Simulation summary

orthorhombic CsAuS in Cmcm by DFT-r2SCAN → lowest q = 0 optical phonon frequency ν_opt (minus sign if imaginary) 26.41 cm^-1, lattice thermal conductivity (κxx + κyy + κzz)/3 at 300 K 0.793 W m-1 K-1, mean κ_lat of the monoisotopic crystal at T = 300 K 0.795 W m-1 K-1
tetragonal Zn2SnSiAs4 in I-42m, under 0.5 GPa pressure by MACE-MPA-0 (machine-learned potential) → lowest q = 0 optical phonon frequency ν_opt (minus sign if imaginary) 72.08 cm^-1